Within a collision-limit estimate on r²SCAN-D4//PBE0-D3(BJ), the gas-phase reaction SnCl2(py) → SnCl2 + pyridine (py: pyridine) (remark: not checked against measurements) is found to have a log10 of an upper bound on the high-pressure rate constant in s⁻¹ (200 °C) of 7.2, a log10 of an upper bound on the high-pressure rate constant in s⁻¹ (300 °C) of 9.1 and a log10 of an upper bound on the high-pressure rate constant in s⁻¹ (400 °C) of 10.5.